Calculated properties

According to r2SCAN, InMg3N (No. 221) has an energy of formation of -0.4 eV per atom. According to r2SCAN, Hf5Sb3Zn (No. 193) has an energy of formation of -0.6 eV per atom. According to r2SCAN, Ge3Hf3Ni (No. 12) has an energy of formation of -0.7 eV per atom. According to r2SCAN, NTi2Zr (No. 194) has an energy of formation of -1.0 eV per atom. According to r2SCAN, BRuTa (No. 51) has an energy of formation of -0.7 eV per atom. According to r2SCAN+U, Mg24Ni7O32Pd (No. 221) has an energy of formation of -2.6 eV per atom. According to r2SCAN+rVV10, Ba2CaSb2 (P21/c) has an energy of formation of -1.3 eV per atom. At the r2SCAN level, Cd2HgO3 (No. 12) shows an energy of formation of -1.0 eV per atom. At the r2SCAN level, InN4PZn2 (No. 7) shows an energy of formation of -0.4 eV per atom. According to r2SCAN, ScMgMo (P4/nmm) has an energy of formation of 0.0 eV per atom. According to r2SCAN, CuGePSe (Pmm2) (no spin) has an energy of formation of -0.2 eV per atom. At the r2SCAN level, Cu2Se4SnSr (No. 82) shows an energy of formation of -0.7 eV per atom. At the r2SCAN level, DyGa5Rh (No. 123) shows an energy of formation of -0.6 eV per atom. At the r2SCAN+rVV10 level, AlCY (No. 63) shows an energy of formation of -0.5 eV per atom. According to r2SCAN+rVV10, Ba16GeS32Sn7 (No. 1) has an energy of formation of -1.7 eV per atom. According to r2SCAN, half-Heusler TiPtGe (F-43m) has an energy of formation of -1.0 eV per atom. According to r2SCAN+rVV10, pyrochlore Nd2O7Pt2 has an energy of formation of -2.2 eV per atom. At the r2SCAN level, Ca7Ir16O48V (No. 1) shows an energy of formation of -1.4 eV per atom. According to r2SCAN, Au8CaCs4Na3 (No. 6) has an energy of formation of -0.4 eV per atom. At the r2SCANh level, Al5C3N (No. 186) shows an energy of formation of -0.5 eV per atom. At the LDA level, chalcopyrite As2MgSn shows an energy of formation of -0.3 eV per atom. At the r2SCAN level, K2Mn2C12O12·2H2O (No. 14) shows an energy of formation of -1.1 eV per atom. According to r2SCAN+rVV10, K3AsSe3 (P213) has an energy of formation of -1.1 eV per atom. According to r2SCAN, CaGa2Ni3 (No. 191) has an energy of formation of -0.5 eV per atom.